[r2SCAN] NaUN2 (space group C2/c): E_f = -1.3 eV atom⁻¹
[PBE] TaSF2 (space group P4/mmm): E_f = -2.0 eV atom⁻¹
[r2SCAN] NaInO2 (sodium indate) (space group R-3m, rhombohedral): E_f = -1.9 eV atom⁻¹
[r2SCAN] RuZn3 (space group Pm-3m, cubic): E_f = -0.2 eV atom⁻¹
[HSE06] LuMg2O6Ta (space group R3, rhombohedral): E_f = -3.1 eV atom⁻¹
[r2SCAN] CoFeMn (space group Pnma, orthorhombic): E_f = 0.0 eV atom⁻¹
[r2SCAN] Ca3LiO6Ru (space group R-3c, rhombohedral): E_f = -2.5 eV atom⁻¹
[r2SCAN] BeHfIr (space group P63/mmc, hexagonal): E_f = -0.7 eV atom⁻¹
[r2SCAN+D4] Br4P2SSe (space group P1, triclinic): E_f = -0.3 eV atom⁻¹
[r2SCAN+rVV10] ClIrTe (space group Pmmn, orthorhombic), spin polarisation off: E_f = -0.5 eV atom⁻¹
[PBE] CFe2O5 (space group Imm2, orthorhombic): E_f = -1.2 eV atom⁻¹
[r2SCAN+rVV10] CsRa2Cl5 (space group I4/mcm): E_f = -2.8 eV atom⁻¹
[r2SCAN+U] NiVO(PO4) (space group C2/c): E_f = -2.3 eV atom⁻¹
[r2SCAN] LaSc(BO3)2 (space group R-3): E_f = -3.3 eV atom⁻¹
[r2SCAN] La2Mn2NO5 (space group C2, monoclinic): E_f = -2.7 eV atom⁻¹
[PBE+U] CrFeO5Si (space group C2/c, monoclinic): E_f = -2.4 eV atom⁻¹
[PBE] GeN2U2 (space group P-3m1, trigonal): E_f = -1.0 eV atom⁻¹
[r2SCAN+U] Cs2MnO4 (caesium manganate) (space group Cmc21, orthorhombic): E_f = -1.7 eV atom⁻¹
[r2SCAN+rVV10] As4FMn4Ta (space group I-4, tetragonal): E_f = -0.5 eV atom⁻¹
[r2SCAN] Li2MgV3O8 (space group P4332): E_f = -2.6 eV atom⁻¹
[r2SCAN+U] BeCl4Fe2S (space group I41/amd, tetragonal): E_f = -1.1 eV atom⁻¹
[r2SCAN] CrF4 (chromium tetrafluoride) (space group R-3, rhombohedral): E_f = -2.6 eV atom⁻¹ [measured: CrF4 (phase not stated): formation enthalpy = -286.5 kcal/mol (298 K)]
[r2SCAN+rVV10] Sr3Fe2O4Cl2 (space group I4/mmm): E_f = -2.5 eV atom⁻¹
[r2SCAN+U] F6NaV2 (space group P4/nbm, tetragonal): E_f = -3.1 eV atom⁻¹
[r2SCAN+rVV10] BiNaNi3S2 (space group R-3m, rhombohedral): E_f = -0.4 eV atom⁻¹
[r2SCAN] CoPbZr (space group P-62m, hexagonal): E_f = -0.2 eV atom⁻¹
[r2SCAN+U] Ca3MnO5Sr (space group R3m, rhombohedral): E_f = -2.9 eV atom⁻¹
[r2SCAN] BiInNa2 (space group P4/mmm, tetragonal): E_f = -0.3 eV atom⁻¹
[r2SCAN] MnZrF6 (space group Imma): E_f = -3.5 eV atom⁻¹
[r2SCAN] Li3Pd2Sc3Sn3 (space group P3m1, trigonal): E_f = -0.7 eV atom⁻¹
[HSEsol] SrHgO2 (space group R-3m): E_f = -1.8 eV atom⁻¹
[r2SCAN] AgF4Lu (space group P-6, hexagonal): E_f = -3.3 eV atom⁻¹